formula  symmetry  case  theory  remark  result
Cr₂V₃O₉ (chromium vanadium oxide)  Cc  -  r²SCAN  -  net spin moment 0.6 Bohr magnetons per atom
TaNbO₅ (tantalum niobium oxide)  Pmc2₁  (001) in-plane biaxial strain of -1.5%  r²SCAN  doubtful  directional harmonic mean hole mass ⟨1/mh*⟩⁻¹ 4.446 mₑ
GeC (germanium carbide)  P6₃/mmc  at 1 GPa  r2SCAN+D3(BJ)  without LO-TO splitting  highest phonon wavenumber at q = 0 (without LO–TO splitting) 876 cm⁻¹
SnGe₅Si₂  P3m1  -1.5% strain applied along the [0001] axis  r2SCAN+D3(BJ)  -  volume per atom 23 Å3/atom
Ag₆CSe  P6̄m2  -  PET-OMAD-S (machine-learned potential)  -  volume per atom 17 Å3/atom
Au₃In₂Bi intermetallic  C2/m  -  r²SCAN  -  D(E) averaged from about 0.2 eV below to about 0.2 eV above EF 0.360 states/eV per atom
Zr₂Nb₂Si₃Ge  Pm  -  PBEsol  -  ⟨dNN⟩ (Zr site, 12-fold coordination) 2.951 Å
Ni₆Sn₂BiSb (nickel tin bismuth antimonide)  Pmm2  -  MACE-MPA-0 (machine-learned potential)  -  volume per atom 16 Å3/atom